Calculated properties

Compound	Space group	System	Theory	Remark	Result
trigonal Ti3W3Al2C4	P-3m1, #164	Hf substitutional on W (3-fold site), 11.1% Hf-doped	PBE	-	density of states within about 0.4 eV of the Fermi energy 0.383 states/eV per atom
cubic Co3NiSi8	Pm-3m, #221	Cu substitutional on Co, on 1 of 6 sublattice sites	PBE	-	density of states within about 0.4 eV of the Fermi energy 0.201 states/eV per atom
TiTaAl6	Cmmm	neutral Al-on-Ti antisite, 32-atom cell	r2SCAN	-	density of states within about 0.4 eV of the Fermi energy 0.300 states/eV per atom
monoclinic Ta2Nb4CN2	C2, #5	Pb substitutional on Nb (site 1 of 2), 8.33% Pb-doped	PBE	-	density of states within about 0.4 eV of the Fermi energy 0.428 states/eV per atom
rhombohedral ScTiH4	R-3m, #166	Nb substitutional on Ti, on 1 of 4 sublattice sites	TPSS	-	density of states within about 0.4 eV of the Fermi energy 0.309 states/eV per atom
rhombohedral TiTaCN	R3m, #160	P substitutional on N, 14.3% P-doped	r2SCAN	-	density of states within about 0.4 eV of the Fermi energy 0.330 states/eV per atom
orthorhombic Zr3NbTi4Si8	Pmm2, #25	-	AM05	-	density of states within about 0.4 eV of the Fermi energy 0.583 states/eV per atom
monoclinic Co2NiSi6	C2/m, #12	Pt substitutional on Ni, on 1 of 4 sublattice sites	PBEsol	-	density of states within about 0.4 eV of the Fermi energy 0.251 states/eV per atom
tetragonal La2MnFeSi2	P-4m2, #115	-	PBE	-	density of states within about 0.4 eV of the Fermi energy 0.948 states/eV per atom; DOS spin polarization near EF -40.62 %; maximum local spin moment 1.832 Bohr magnetons
MnV	Pm-3m	In substituting for V, 1 in 16	PBEsol	-	density of states within about 0.4 eV of the Fermi energy 0.566 states/eV per atom
tetragonal ThGeSe	I4/mmm, #139	Cl substitutional on Se, 25% Cl-doped	SCAN	-	density of states within about 0.4 eV of the Fermi energy 0.261 states/eV per atom
orthorhombic TiN	Immm, #71	(110) biaxial strain, ε∥ = +1%	PBEsol	-	density of states within about 0.4 eV of the Fermi energy 0.416 states/eV per atom
Pb3CdSn2Te3Se3	Amm2	-	LDA	-	density of states within about 0.4 eV of the Fermi energy 0.116 states/eV per atom
rhombohedral MoRe3S4Te4	R3m, #160	-	PBE	doubtful	density of states within about 0.4 eV of the Fermi energy 0.244 states/eV per atom
TiNiSi2	P4/mmm	Ta substituting for Ti, 1 in 8	revTPSS	-	density of states within about 0.4 eV of the Fermi energy 0.495 states/eV per atom
LaZnSbS	P4/nmm	Zr substituting for La, 1 in 8	AM05	-	density of states within about 0.4 eV of the Fermi energy 0.111 states/eV per atom
HfTiBN	R3m	C substituting for N, 25% C	PBEsol	-	density of states within about 0.4 eV of the Fermi energy 0.277 states/eV per atom
FeCo7	P4/mmm	-	LDA	-	density of states within about 0.4 eV of the Fermi energy 1.402 states/eV per atom; DOS spin polarization near EF -21.06 %; maximum local spin moment 2.191 Bohr magnetons
Cu	-	-	PBEsol	-	density of states within about 0.4 eV of the Fermi energy 0.300 states/eV per atom
hexagonal CaHgGeSb2	P-6m2, #187	Sc substitutional on Ca, 25% Sc-doped	LDA	-	density of states within about 0.4 eV of the Fermi energy 0.413 states/eV per atom
monoclinic WAs2	C2/m, #12	-	r2SCAN	-	density of states within about 0.4 eV of the Fermi energy 0.392 states/eV per atom
orthorhombic Hf3NbTi4Si8	Pmm2, #25	-	r2SCAN	-	density of states within about 0.4 eV of the Fermi energy 0.511 states/eV per atom
orthorhombic NbC	Immm, #71	-	PBE	-	density of states within about 0.4 eV of the Fermi energy 0.379 states/eV per atom
C15 CaPt2	-	-	revPBE	-	density of states within about 0.4 eV of the Fermi energy 0.596 states/eV per atom